Simulation summary

Q: What does DD-PBE0 on HSE06 geometries give for the $\mathrm{N_{O}}$–$\mathrm{N_{O}}$ complex in hexagonal La$_{2}$O$_{3}$ (P-3m1, #164) (charge +3, spin 1/2, on the O site with 4 La at a mean 2.39 Å and the O site with 4 La at a mean 2.39 Å, about Ci symmetry, nucleus: La with 6 O at 2.35 to 3.04 Å and 2 N at 2.58 to 2.61 Å, 2.58 Å from the atom with the most spin, mean of 2 alike) (remark: the isotropic part lacks core polarization)?
A: The isotropic HFCC for lanthanum-139 is -42.0 MHz and the ¹³⁹La dipolar hyperfine term A$_{dip}$ (A∥ = A$_{iso}$ + 2A_dip) is 8.69 MHz.